DFT results

[r2SCAN+rVV10] C2H5N9O in P21/c: m_h at 21° to [001] = 4.2 mₑ, effective mass of holes in the b direction = 8.7 mₑ, hole mass along an axis tilted 14° from [101] = 14 mₑ
[r²SCAN] Pt3SiSr3 in C2/m: electronic DOS at the Fermi energy = 0.36 per eV per atom